Q: What does r²SCAN give for P_Zn in zincblende ZnTe (charge +1)?
A: The on-site IFC of P (isotropic) is 5.5 eV/Å².